formula, symmetry, case, functional, tensile surface stress averaged over directions [N/m]
galena (PbS), Fm-3m, "(210) surface plane, terminated by a half-occupied layer of PbS over PbS", r²SCAN+rVV10, 0.2
Ho3Ag4Sn4, Immm, "(121) surface, ending in Ag over Sn", DFT-r2SCAN, 1.3